First-principles data

r²SCAN+rVV10 predicts that the reaction Hf-O + H2 → Hf-H + H-O of one molecule with one Hf-O bond in HfAl2O5 with an amorphous structure (reactant state with the molecule at the site, one scissile bond of 1.93 Å picked for a low-energy TS, attacked Hf centre bearing 7 O, departing O bearing 2 Hf at 150° to the scissile bond) (remark: a learned potential made the glass) has a separation between the Hf under attack and the departing O of 1.94 Å, an interatomic distance from the attacked Hf center to the attacking H of the reacting molecule of 2.37 Å, an attacking hydrogen–transferred hydrogen separation of 0.75 Å and a r(leaving O···transferred H) of 2.08 Å.